formula	space group	system	functional	DOS within ~0.4 eV of E_F [states/eV per atom]
ordered ZrBr1.5Cl1.5	P-62m	point defect I(Cl), 1/9 substitution	rVV10	0.663